Si3N4/Si(001), N atom (bonded to 3 Si at 1.74 to 1.79 Å; 2.7 Å from the defect's centre; 0.4 Å into the Si from the interface) at an N vacancy with added 2 F (charge 0; spin moment 1 μB; at the interface) in a stack / HSE06 (remark: one small model of the interface) / intrinsic-atomic-orbital (IAO) charge of N (ground state) -1.08 e